Compound & Symmetry & Case & expt. & Method & E$_{f}$ [eV/atom] \\
\hline
NaAu4Ga2 & P21/c & - & - & r2SCAN & -0.30 \\
tetragonal CdIn$_{2}$GeAs$_{4}$ & I$\bar{4}$2m, tetragonal & - & - & r2SCAN & -0.26 \\
Cu3VS4 & I-42m & - & - & r2SCAN & -0.63 \\
GdGaO3 & Pnma & - & - & HSE06 & -2.77 \\
cubic Zr$_{6}$Pd$_{7}$Al$_{16}$ & Fm$\bar{3}$m, cubic & - & - & r2SCAN & -0.80 \\
tetragonal ZnBeSe$_{2}$ & I$\bar{4}$2d, tetragonal & - & - & r2SCAN & -0.88 \\
triclinic Ca$_{7}$ZnMo$_{8}$O$_{32}$ & P1, triclinic & without spin polarization & - & r²SCANh & -2.62 \\
orthorhombic ScPt & Pnma, orthorhombic & - & ScPt (phase not stated): formation enthalpy -209.6 kJ/mol (298 K, high temperature calorimetry) & r2SCAN & -1.31 \\
orthorhombic YMnO3 & Pnma & - & - & r²SCAN+U & -3.04 \\
orthorhombic Si$_{2}$Te & Cmcm, orthorhombic & - & - & optB86b-vdW & 0.03 \\
Na2UTe2O10 & C2/m & - & - & r²SCAN+rVV10 & -1.91 \\
DyMgAg & P-62m & - & - & r2SCAN & -0.28 \\